{"compound": "ZrTa2Ir9", "space_group": "#123", "system": "neutral point defect V(Ir) (site 4 of 4), 24-atom supercell", "method": "r²SCAN", "mean outward shift of the defect site's first shell of neighbours [Å]": -0.021, "largest shift of a host atom [Å]": 0.124}
{"compound": "CaIn2TiO6", "space_group": "#146", "system": "neutral point defect In(Ca), 40-atom supercell", "method": "r²SCAN", "mean outward shift of the defect site's first shell of neighbours [Å]": -0.097, "largest shift of a host atom [Å]": 0.125}
{"compound": "Sr2Zn3Ga4Ge", "space_group": "#115", "system": "neutral point defect Ge(Zn) (4-fold site), 30-atom supercell", "method": "r²SCAN", "mean outward shift of the defect site's first shell of neighbours [Å]": 0.035, "largest shift of a host atom [Å]": 0.111}
{"compound": "RhBiS2", "space_group": "#166", "system": "neutral point defect Bi(S), 28-atom supercell", "method": "r²SCAN", "mean outward shift of the defect site's first shell of neighbours [Å]": 0.079, "largest shift of a host atom [Å]": 1.039}